{"formula": "monoclinic ordered Hf0.5Zr0.5Si", "sg": "P21/c, No. 14", "case": "-1.5% uniaxial strain along [001]", "xc": "PET-MAD-S 1.6 (machine-learned potential)", "energy relative to the unstrained cell [meV/atom]": 2.587, "uniaxial stress, positive in tension [GPa]": -3.229}
{"formula": "orthorhombic Sc2HfNbAg4", "sg": "Pmm2, No. 25", "xc": "PET-OMat-S (machine-learned potential)", "volume [Å³/atom]": 19}
{"formula": "CaHCl", "sg": "P63/mmc", "xc": "PBE0@PBE", "computed band gap [eV]": 5.8}
{"formula": "thortveitite (Sc2Si2O7)", "xc": "DFT (r2SCAN)", "remark": "doubtful: it includes the strain energy of another functional's geometry", "formation energy [eV/atom]": -3.5}
{"formula": "GaAlO3", "sg": "R3c", "case": "+0.8% biaxial strain in the (0001) plane", "xc": "MACE-MPA-0 (machine-learned potential)", "energy relative to the unstrained cell [meV/atom]": 1.811, "mean in-plane stress, positive in tension [GPa]": 3.852}
{"formula": "tetragonal Cd2ZnSe3", "sg": "I-4m2, No. 119", "case": "+2% biaxial strain in the (001) plane", "xc": "DFT (PBE)", "volume [Å³/atom]": 28}
{"formula": "trigonal ZrSi5C3Ge3", "sg": "P3m1, No. 156", "xc": "DFT (PBE)", "density of states within about 0.4 eV of the Fermi level [states/eV per atom]": 0.220}
{"formula": "white tin (Sn)", "case": "at 1 GPa", "xc": "DFT (PBEsol)", "resistivity times mean free path, ρλ (in the basal plane) [10⁻¹⁶ Ω m²]": 7.721, "resistivity times mean free path, ρλ (along c) [10⁻¹⁶ Ω m²]": 9.073}
{"formula": "Ba3TaTi2O9", "sg": "P4/mmm", "xc": "DFT (PBE)", "lattice constant a [Å]": 4.067, "lattice constant c [Å]": 12.30, "density [g/cm³]": 6.797, "mean distance to the nearest neighbour [Å]": 2.172, "shortest distance from O to its first shell of neighbours [Å]": 1.970, "longest distance from O to its first shell of neighbours [Å]": 2.179}
{"formula": "rutile VO2", "case": "-2% uniaxial strain along [001]", "xc": "DFT-LDA", "density of states within about 0.2 eV of the Fermi level [states/eV per atom]": 0.738, "largest spin moment on one atom [μB]": 0.000}
{"formula": "Bi2Sb", "sg": "C2/m", "case": "+2% uniaxial strain along [001], other dimensions held", "xc": "DFT (PBEsol)", "remark": "doubtful", "density of states within about 0.2 eV of the Fermi level [states/eV per atom]": 0.108}
{"formula": "triclinic ordered In1.25Ga0.75O3", "sg": "P1, No. 1", "case": "+2% biaxial strain in the (001) plane", "xc": "PET-OMAD-S (machine-learned potential)", "energy relative to the unstrained cell [meV/atom]": 6.900, "mean in-plane stress, positive in tension [GPa]": 4.877}